| formula | space group | case | experiment | theory | remark | m_e* [m₀] |
|---|---|---|---|---|---|---|
| Al4AsP3S8Se8 | C2 | - | - | PBEsol | - | 0.65 |
| Ruddlesden-Popper Sr2TiO4 | I4/mmm | shear strain of +3% between the [110] and [001] directions | - | r2SCAN | doubtful | 0.65 |
| N | P-1 | +1.5% axial strain along [010] at fixed cross-section | - | rev-vdW-DF2 | - | 1.37 |
| Kr | Fm-3m | 6 GPa | Kr (solid, Fm-3m) at ambient pressure: electron mass 0.5 m_e (from Wannier series of methyl iodide impurity, impurity absorption spectra) | LDA | - | 0.32 |
| In3Al2B3P8 | P222 | biaxially strained by +1% in the (010) plane | - | MS-B86bl | - | 0.30 |
| CuMn2InTe4 | I-42m | - | - | HSE06 | - | 0.22 |
| C16H14IN3S2 | P1 | at 6 GPa | - | r2SCAN+D3(BJ) | - | 2.10 |
| Na5HCl4 | I4/mmm | - | - | r2SCAN | - | 0.43 |
| WSe2 | P-6m2 | biaxially strained by +3% in the (0001) plane | - | GFN1-xTB (tight binding) | doubtful: it relaxed to a cell whose proportions differ from the given one's by over 8% | 0.64 |
| VNO2F6 | Cmmm | - | - | LDA+U | doubtful: it relaxed to a cell whose proportions differ from the given one's by over 8% | 7.67 |
| C6H2B2Cl2O4 | P-1 | 2 GPa | - | PBEsol+D3(BJ) | - | 1.50 |
| CaO | Pm-3m | at 2 GPa | CaO (phase not stated) at ambient pressure: electron mass 0.68 m_e (700 to 800 K, polaron, Hall mobility) | AM05 | - | 0.57 |
| Ba2BiTaO6 | C2/m | under uniaxial strain of -4.5% in the [010] direction | - | HSE06 | - | 0.49 |
| MgCu2I4 | I-42m | - | - | MS0 | - | 0.25 |
| Y4Hf3Si3O18 | Cm | - | - | PBEsol | doubtful | 1.39 |
| Ga2CS | I-42d | - | - | r2SCAN | - | 0.35 |
| N2O | Pnma | 2 GPa | - | GLLB-SC | doubtful | 5.09 |
| Lu3NbO7 | Pnma | - | - | r2SCAN+D3(BJ)-ATM | doubtful | 2.62 |
| Y2Se3 | R-3 | - | - | PBEsol | - | 0.75 |
| Sc3BiTe5Se | P2_1/m | - | - | GLLB-SC | - | 0.65 |
| C3H12GaN | R3m | - | - | rVV10 | doubtful | 2.17 |
| NaBiTi2O6 | R3 | biaxially strained by -2.4% in the (0001) plane | - | mBJ | - | 1.55 |
| Cs4CdSc2Cl12 | R-3m | shear strain of +1.12% between the [11-20] and [1-100] directions | - | r2SCAN | doubtful | 2.40 |
| 2H-MoTe2 | - | (11-20) biaxial strain, ε_∥ = +1.5%, ε_⊥ = 0 | - | vdW-DF3-opt2 | doubtful | 0.55 |